With HSE06@PBE, we obtain for the chalcopyrite silver indium ditelluride (110) surface (d_slab = 9.3 Å) a calculated smallest direct gap of 1.645 eV. As measured, bulk AgInTe2 (I-42d) has a smallest direct gap of 1.12 eV (300 K, absorption).
With PBEsol, we obtain for the trigonal In2GaPAs2 (11-20) surface (P3m1, no. 156) (d_slab = 6.2 Å) an electron affinity of 4.68 eV.